Simulation summary

When a defect pair of substitutional sulfur and substitutional sulfur (SC–SC) in cubic diamond (C) (charge +1, C2h symmetry, atom: the other of the defect's two S, with 3 C and 1 S as neighbours) is calculated with r2SCAN, the on-site force constant (stiffest axis, with all other atoms held) is 87.8 eV/Å², the on-site force constant (middle axis, with all other atoms held) is 34.5 eV/Å² and the on-site force constant (softest axis, with all other atoms held) is 32.8 eV/Å². When an O vacancy close to the interface of polar 4H-SiC surfaces with nitrided SiO₂ (0.4 Å into the amorphous SiO2 from interface 1, the Si face, (0001), of 4H-SiC against nitrided SiO2, total charge 0, reaction: Si-Si + NH3 → Si-NH2 + H-Si) is calculated with HISS (remark: one path at one site in one model; an end point may not be fully relaxed; may include a change elsewhere in the stack; not checked against measurements), the energy of the final state relative to the neutral site alone and NH3 in the gas is -0.62 eV. When the reaction Rh(acac)3* + O* → Rh(acac)2* + CH3C(O)2CHC(CH3)O* on Rh(211) (acac: acetylacetonate) is calculated with rev-vdW-DF2 (remark: this method puts whole depositions too far uphill), the reaction energy (each species adsorbed separately) is -1.46 eV. We ran transition-state theory on rev-vdW-DF2//r²SCAN+rVV10 on the reaction Mg-O-H* + LaCp3 → Mg-O-La(C5H5)2* + CpH (next cycle's ligand exchange; following O-H* + MgCp2 → O-Mg(C5H5)* + CpH and then O-Mg(C5H5)* + H2O → O-Mg(OH)* + CpH; the grafted Mg is bonded to two O and one OH of the surface) on α-cristobalite SiO2(101) with 4.9 single silanols per nm² (1.63 nm² cell) (remark: r2SCAN+rVV10 missed its lab check on barriers; the reference surface relaxed to a lower form; the starting fragment isn't quite the equation's) and found that its log10 of the rate constant of crossing the barrier in s⁻¹ (from the adsorbed state, 100 °C) is 9.3, its log10 of the rate constant of crossing the barrier in s⁻¹ (from the adsorbed state, 200 °C) is 10.0, its log10 of the rate constant of crossing the barrier in s⁻¹ (from the adsorbed state, 300 °C) is 10.5 and its log10 of the rate constant of crossing the barrier in s⁻¹ (from the adsorbed state, 400 °C) is 10.8. When tetragonal TiO₂ (space group P4₂/mnm) (rutile-type, [010] shear of (001) planes, otherwise stress-free) is calculated with r2SCAN (remark: past the first instability in r2SCAN), the distance between the Ti-O neighbours that the load stretches most (at 3.5% shear strain) is 1.981 Å, the distance between the Ti-O neighbours that the load stretches most (at 7% shear strain) is 1.982 Å, the distance between the Ti-O neighbours that the load stretches most (at 10.5% shear strain) is 1.983 Å, the distance between the Ti-O neighbours that the load stretches most (at 14% shear strain) is 1.986 Å, the distance between the Ti-O neighbours that the load stretches most (at 17.5% shear strain) is 1.992 Å and the distance between the Ti-O neighbours that the load stretches most (at 21% shear strain) is 2.002 Å. We ran HSE06 on a defect pair of zirconium-site tantalum and zirconium-site strontium (TaZr–SrZr) in monoclinic ZrO₂ (charge 0, spin 1/2, about C1 symmetry, nucleus: Zr with 7 O at 1.98 to 2.47 Å, 2.1 Å from the atom with the most spin) (remark: this charge is never the stable one) and found that its quadrupole coupling eQVzz/h of ⁹¹Zr is -52.3 MHz, its field-gradient asymmetry η is 0.11, its net spin on the atom (in its Voronoi cell) is -0.015 electrons, its net s spin on the atom (in its PAW sphere) is -0.002 electrons and its net d spin on the atom (in its PAW sphere) is -0.011 electrons. We ran PBEsol on HSE06 geometries on a defect pair of aluminum-site lanthanum and aluminum-site gallium (LaAl–GaAl) in α-Al₂O₃ (space group R3̄c) (charge -1, spin 1/2, about C1 symmetry, nucleus: Al with 6 O at 1.84 to 1.98 Å, 3.67 Å from the atom with the most spin) (remark: this charge is never the stable one; the sign means little, as η is near 1) and found that its quadrupole coupling eQVzz/h of ²⁷Al is -2.65 MHz. We ran ωB97M-V//ωB97X-D3(BJ) on the reaction of Ni(CH₂CHCH₂)₂ with CH₃SH to form Ni(CH₂CHCH₂)(CH₃S) and CH₃CHCH₂ in the gas phase and found that its Eckart tunneling factor at the highest transition state (100 °C) is 2.2, its Eckart tunneling factor at the highest transition state (200 °C) is 1.7, its Eckart tunneling factor at the highest transition state (300 °C) is 1.4 and its Eckart tunneling factor at the highest transition state (400 °C) is 1.3. We ran dielectric-dependent r²SCAN hybrid on r²SCAN geometries on O interstitial at the C-core 30° basal Shockley partial dislocation in hexagonal SiC (space group P6₃mc) (4H polytype, Burgers vector 1/3⟨1-100⟩, line along ⟨11-20⟩, glide plane (0001), core structure: glide set, with its core atoms paired along the line, one defect per 12.3 Å of line) (remark: the same calculation in r2SCAN missed its lab check in Si; the core shifts or is rebuilt, so it depends on the defects' spacing) and found that its binding energy to the dislocation (positive if they attract, charge 0) is 2.68 eV. When aluminum-site tantalum (TaAl) in luzonite Ga₀.₇₅Al₀.₂₅As (space group P4̄3m) (alloy with ordered site occupancies) is calculated with DD-RSH-CAM (remark: a charge may not be stable), the highest stable charge is 2 e. When the surface reaction SiH₃N(CH₃)₂(ad) → SiH₂N(CH₃)₂(ad) + H(ad) on the Si termination of C54-TiSi₂(111) in the presence of 13.2 preadsorbed F atoms per nm² (slab cell with a surface area of 1.36 nm²) is calculated with harmonic transition-state theory on RPBE//rev-vdW-DF2 (remark: the surface itself rearranges; the layer rearranges into a lower form than its reference; it may split as it lands; the layer has a lower arrangement that the search missed; the barrier may be too high, as the path starts above the reactants' lowest state; counts from the reactant's rearranged layer; the top may be too high, as its layer is in a higher form than the reactant's; the search may have missed a lower arrangement of the layer; may include a further rebuilding of the surface; the layer is metastable; may be too fast, as any rise to the separated fragments isn't counted), the log10 of the forward rate constant in s⁻¹ (200 °C) is 2.3, the log10 of the forward rate constant in s⁻¹ (300 °C) is 4.4 and the log10 of the forward rate constant in s⁻¹ (400 °C) is 5.9. When a defect pair of an interstitial hydrogen atom and aluminum-site hafnium (Hᵢ–Hf_Al) in wurtzite AlN (space group P6₃mc) (q = 0) is calculated with r2SCAN (remark: such values missed their lab check), the initial-state N 1s binding-energy shift from the perfect crystal (mean over 2 atoms 2.0 Å from the defect's centre, the lower in value of 2 sorts there) is -0.03 eV, the initial-state N 1s binding-energy shift from the perfect crystal (one atom 2.0 Å from the defect's centre, the higher in value of 2 sorts there) is 0.24 eV, the initial-state N 1s binding-energy shift from the perfect crystal (one atom 2.9 Å from the defect's centre, the lower in value of 2 sorts there) is -0.38 eV, the initial-state N 1s binding-energy shift from the perfect crystal (mean over 2 atoms 2.9 Å from the defect's centre, the higher in value of 2 sorts there) is -0.14 eV, the initial-state N 1s binding-energy shift from the perfect crystal (one atom 3.0 Å from the defect's centre) is 0.03 eV and the initial-state N 1s binding-energy shift from the perfect crystal (one atom 3.4 Å from the defect's centre) is 0.44 eV. We ran harmonic transition-state theory on RPBE//rev-vdW-DF2 on the surface reaction SiH₃CH₃(a) → CH₃(a) + SiH₃(a) on Si-terminated NbSi₂(101̄2) with I preadsorbed at 5.2 atoms nm⁻² (slab cell with a surface area of 1.53 nm²) (remark: the layer rearranges into a higher form than its reference, and a lower one may exist; an adsorbed state may be short-lived; the surface itself rearranges; a lower path, on which other bonds change too, may exist) and found that its log10 of the backward rate constant in s⁻¹ (300 °C, per site at unit coverages) is -11.2. When a defect pair of a native oxygen interstitial and oxygen-site sulfur (Oᵢ–S_O) in β-Ga₂O₃ (space group C2/m) (most stable configuration of each charge state) is calculated with r2SCAN (remark: not checked against measurements), the lowest principal value of the elastic dipole (positive if it expands the crystal) (charge 0) is 19.1 eV, the middle principal value of the elastic dipole (positive if it expands the crystal) (charge 0) is 21.4 eV and the highest principal value of the elastic dipole (positive if it expands the crystal) (charge 0) is 29.8 eV. When the chlorine-on-oxygen substitutional defect in amorphous indium-gallium-zinc oxide (In:Ga:Zn molar ratio of 2:1:1) (averaged over sites) is calculated with DD-PBE0 (remark: a learned potential made the glass; not checked against measurements; a lower hop is often missed; one hop doesn't show how mobile it is), the lowest single-hop barrier (charge +1, Cl moves to another place) is 1.75 eV. When the reaction F(g) → F(surface) on F-covered HfN(100) at a coverage of 14.7 F atoms/nm², starting from the clean surface (0.81 nm² slab cell) is calculated with r²SCAN+rVV10 (remark: not checked against measurements; a rebuilt layer, which a real surface needn't reach; r2SCAN+rVV10's magnetism here may be an artefact), the mean reaction energy (from zero up to this coverage) is -5.92 eV.